Formula  Space group  System  Functional  a [Å]  Cell length c [Å]  Calculated density [g/cm^3]  Average nearest-neighbor distance [Å]  d_min(Cl–first shell) [Å]  Maximum distance from Cl to its first-shell neighbors [Å]
Na2Hf3Cl8  R3m, No. 160  biaxially strained by +1.5% in the (11-20) plane  r²SCAN  7.117  21.03  4.728  2.614  2.527  2.852